First-principles data

Ru at the Σ13 (510)[001] symmetric tilt grain boundary in fcc Cu, substituting for Cu, 3.07 solute atoms per nm² | PBEsol (remark: the functionals differ on the solute's moment) | μ(Ru solute) 0.00 μB